DFT results

crystal	theory	remark	enthalpy barrier at 298 K with respect to the free reactants on the singlet potential energy surface [kJ/mol]
the gas-phase protolysis MoO2Cl2 + HCOOH → MoO2(HCOO)Cl + HCl	PW6B95-D3(BJ)//ωB97X-D3(BJ)	the same calculation in ωB97M-V missed its lab check on activation energies	27.7